[optB88-vdW//r²SCAN+rVV10] H-passivated Si(110) with a single H bonded to every outermost Si atom, reaction Si-H* + SiMe3(NMe2) → Si-SiMe3* + HNMe2 (SiMe3(NMe2) = (dimethylamino)trimethylsilane), 1.25 nm² supercell (remark: not checked against measurements): adsorbed-product state energy with respect to the isolated reactants = -0.14 eV, ΔEr for non-interacting reactants going to non-interacting products = 0.29 eV, gaseous product desorption energy = 0.43 eV